First-principles data

When the (10-10) surface of CrRu2 (P63/mmc) (14.2 Å film) is calculated with LDA, the magnetic moment is 0.14 Bohr magnetons per atom. When the (001) surface of Co5Ni2 (C2/m) (5.4 Å film) is calculated with PBEsol, the magnetic moment is 1.49 Bohr magnetons per atom. We ran r2SCAN on Ti2MnSe3S3 (Cm) and found that its magnetic moment is 0.34 Bohr magnetons per atom. We ran r2SCAN on Fe₃SnGe(101̄1) surface (R3̄m, rhombohedral) (film 17.0 angstroms in thickness) and found that its magnetic moment is 1.49 Bohr magnetons per atom. We ran HSE06 on a (110) film of Cs2TlMnCl6 (about 8 Å thick (on the ordered crystal's own axes)) and found that its magnetic moment is 0.40 Bohr magnetons per atom. When Hf₄MnFe₃ (P4/mmm, tetragonal) is calculated with PBEsol+SOC, the magnetic moment is 0.00 Bohr magnetons per atom. We ran PBEsol on MnPd₂In (Fm3̄m, cubic) and found that its magnetic moment is 1.04 Bohr magnetons per atom. We ran r2SCAN on the (001) surface of CaCo4In6 (I-42m) (14.3 Å film) and found that its magnetic moment is 0.59 Bohr magnetons per atom. We ran HSE06 on a thin film exposing the (100) face of YTi₂Ir₂ (~8 Å thick, indexed on the ordered crystal's axes, outermost Ir replaced by Pt) and found that its magnetic moment is 0.38 Bohr magnetons per atom. When FeNiGe (P63/mmc) is calculated with N12 (remark: not the ground state), the magnetic moment is 0.71 Bohr magnetons per atom. We ran vdW-DF2 on dicesium plutonyl tetrachloride(001) surface (C2/m, monoclinic) (film 5.9 angstroms in thickness) and found that its magnetic moment is 0.22 Bohr magnetons per atom. We ran LDA on K₂CuO₂ (I4/mmm, tetragonal) and found that its magnetic moment is 0.20 Bohr magnetons per atom. When Sr₂CrO₃ (Immm, orthorhombic) is calculated with HSE06, the magnetic moment is 0.67 Bohr magnetons per atom. When MgNi₃(0001) surface (P6₃/mmc, hexagonal) (film 4.1 angstroms in thickness) is calculated with PBEsol (remark: doubtful), the magnetic moment is 0.37 Bohr magnetons per atom. We ran r2SCAN+rVV10 on lanthanum cobalt manganese oxide(112̄0) surface (R3̄, rhombohedral) (film 10.9 angstroms in thickness) and found that its magnetic moment is 0.60 Bohr magnetons per atom. When GdFe₂B₂ (I4/mmm, tetragonal) is calculated with rev-vdW-DF2+U+SOC, the magnetic moment is 1.63 Bohr magnetons per atom.